First-principles data

We ran DFT-r2SCAN on orthorhombic Li₅Mn₂CoP₂H₄ (Fmmm) and found that its formation energy is -0.44 eV/atom. When rhombohedral HSi₂O₃Br (R3) is calculated with rev-vdW-DF2, the formation energy is -1.95 eV/atom. We ran DFT-HSE06 on tetragonal Sr₂ZnO₂Br₂ (I4/mmm) and found that its calculated least direct gap is 4.80 eV. We ran r2SCAN+U on orthorhombic Sr₆Mn₃O₁₀ (Immm) and found that its formation energy is -2.73 eV/atom. When orthorhombic CaTi₂O₄ (Cmcm) is calculated with DFT-r2SCAN, the density is 4.44 g/cm³, the energy above competing phases is 32 meV/atom, the cohesive energy is 6.49 eV/atom and the states at Fermi level is 0.39 per eV per atom. We ran DFT-HSE06 on monoclinic CsTl₂GaF₆ (Cm) and found that its volume is 19.6 Å³/atom. When orthorhombic BaLu₂MgO₅ (Pnma) is calculated with DFT-HSE06, the net magnetic moment is 0.00 μB/atom. When NbCuBe4 (Cmmm) is calculated with DFT-r2SCAN, the volume is 10.1 Å³/atom. When orthorhombic VMoF₆ (Imma) is calculated with r2SCAN+U, the calculated band gap is 1.36 eV. When NaPd2AlO6 (R3) is calculated with r2SCAN+rVV10, the shear modulus is 73 GPa and the Young's modulus is 192 GPa. When tetragonal MnCrAsO₆ (P4₂nm) is calculated with PBE+U, the formation energy is -1.80 eV/atom. When tetragonal PmRu₂P₂ (I4/mmm) is calculated with DFT-r2SCAN, the volume is 16.2 Å³/atom.